## CuGaS2 [P3m1, trigonal]
GGA-PBEsol results
density: 4.918 g/cm³
mean distance to the nearest neighbour: 2.273 Å
lattice constant a: 3.535 Å
lattice constant c: 6.158 Å
mean distance from the Ga site to its 6 nearest neighbours: 2.482 Å
experimental value: CuGaS2 (chalcopyrite, I-42d): density = 4.29 g/cm³

## ZrZn3 [Pm-3m]
WC results
volume: 16 Å³ per atom

## CdTe2Zn [P3m1, trigonal]
GW (G0W0 from PBEsol) results
calculated band gap: 1.3 eV

## CSiSnTa [Pmm2, orthorhombic], uniaxial strain ∥ [001]: -0.5%
GGA-PBE results
volume: 17 Å³ per atom

## HfN8Nb7 [P2/m, monoclinic]
WC results
density of states within about 0.4 eV of the Fermi level: 0.408 states/eV per atom

## AlO4Ta [Cmmm, orthorhombic]
WC results
hole mass (harmonic mean over directions): 1.619 m_e

## PPbSY [P4/mmm, tetragonal], ε_biax = +1.2% in the (001) plane
SevenNet-0 (machine-learned potential) results
lowest optical phonon at the zone centre (negative if imaginary): 35.07 cm⁻¹

## HLiO [R3m, rhombohedral], uniaxial strain ∥ [0001]: -3%
r2SCAN meta-GGA results
static dielectric constant: 7